Calculated properties

| Crystal | Theory | Minimum adatom–Cu distance at the TS of the lowest-barrier hop [angstrom] | Adatom z coordinate at the saddle point of the easiest hop, with the clean surface's topmost atom at z = 0 [angstrom] | Bader charge at the saddle point for the most favorable hop [e] | Magnitude of the Hirshfeld atomic spin population N↑ − N↓ of the adatom at the easiest hop's saddle point [Bohr magnetons] |
|---|---|---|---|---|---|
| single Ge atom adsorbed on Cu(111) | r2SCAN+rVV10 | 2.32 | 1.83 | 0.17 | 0.00 |